Computed values

Within HSE06 configuration-coordinate curves, with band edges from PBE+U shifted to HSE06, the Ba impurity in a 6 nm Ga23In13N36 layer is found to have an activation energy for electron capture of 0.0953 eV.